| compound | space group | system | method | theoretical electronic band gap [eV] | measured |
|---|---|---|---|---|---|
| ZnTe | F-43m | +1.6% uniaxial strain along [111], other dimensions held | DD-r²SCANH | 2.4 | unstrained ZnTe (F-43m): band gap 2.26 eV (298 K) |
| Li₂LaBiTe₄ | P2/m, No. 10 | - | HSE | 1.6 | - |
| Zr₄O | Pm3̄m, No. 221 | - | GGA-PBEsol | 0.0 | - |
| Zr₃ZnIn₂ | P4/mmm, No. 123 | - | HSE | 0.0 | - |
| Pb₃S₂Se | P4/mmm, No. 123 | - | r²SCAN-L | 0.6 | - |
| BaPtAlSn₂ | Imm2, No. 44 | - | GGA-PBEsol | 0.0 | - |
| LaIrZn | P6̄m2, No. 187 | ε_[11̄00] = +0.8%, uniaxial | HSEsol | 0.0 | - |
| Na (sodium) | Im3̄m, No. 229 | -1.5% biaxial strain parallel to (111) | HISS | 0.0 | unstrained Na (bcc, Im-3m): band gap 0 eV (a metal, no gap) |